DFT results

The etch step (*O)SiF3 + PF5(g) → *OPF4 + SiF4(g) (PF5 breaking the last Si-O back bond; once the site has reacted with 1 HF) on α-quartz SiO2(0001) with 9.7 geminal silanols per nm² (1.44 nm² cell) was studied in RPBE//r²SCAN+rVV10 (remark: r2SCAN+rVV10 missed its lab check on barriers; other bonds change too; the saddle covers only part of the step), where its reverse barrier height measured from the adsorbed product state equals 1.14 eV.
Within HSE06-D3(BJ)//r²SCAN+rVV10, the etch step Cl(g) → Cl (on its neighbour Si), with none of the surface's bonds parted (the first reaction of Cl• near the Si-Si back bond of (*Si)2SiCl2; once the site has reacted with 1 HCl) on dimer-reconstructed Si(100)-(2×1) surface with each dimer atom capped by one H (cell area 1.18 nm²) (remark: this method missed its lab check on barriers; a barrierless path may exist; a structure isn't fully relaxed; another bond may react more easily; its electronic state is in doubt; semilocal DFT tends to lower or remove radicals' barriers; the etchant has already bound at the start; the saddle covers only part of the step; the saddle may be that of another motion) is found to have an energy barrier for the back reaction of 0.31 eV.
a threefold-coordinated Si with a dangling bond and three Si neighbours near the interface of SiO$_{2}$ with Si$_{0.75}$Ge$_{0.25}$(001) pseudomorphically strained to Si (0.8 Å into the Si0.75Ge0.25 from interface 2, total charge 0, reaction: Si-H → bare Si + H in a nearby bond) was studied in RPBE (remark: one path at one site in one model; the products have a lower arrangement; the same calculation in HSE06 missed its lab check), where its barrier height for the reverse reaction equals 0.46 eV and its reaction energy, ΔE equals 1.73 eV.
The etch step *ReF5 + *F → ReF6(g) (the Re is an adatom, and takes F from the terrace) on Re(0001) with 3.8 F/nm² on the terrace (cell area 1.05 nm²) was studied in r²SCAN+rVV10 (remark: not checked against measurements; a higher saddle may lie on the way; the product is barely a minimum), where its E$_{a}$,rev (from the adsorbed products) equals 0.02 eV.